{"compound": "YGaN2", "space_group": "P3m1", "method": "SCAN", "remark": "doubtful", "hole mass (harmonic mean over directions) [m_e]": 2.058}
{"compound": "tetragonal YRh2P2 (yttrium rhodium phosphide)", "space_group": "P4/nmm", "system": "+2% uniaxial strain along [001]", "method": "DFT (r2SCAN)", "volume [Å³/atom]": 16}
{"compound": "TiMoTaSe6", "space_group": "P3m1", "method": "r²SCAN+rVV10", "elastic constant C33 [GPa]": 44.28, "elastic constant C44 [GPa]": 16.19, "Poisson's ratio (Hill average)": 0.218}
{"compound": "Hf5W4", "space_group": "P-3m1", "method": "MS-PBEl", "remark": "doubtful: it includes the strain energy of another functional's geometry", "formation energy [eV/atom]": 0.1}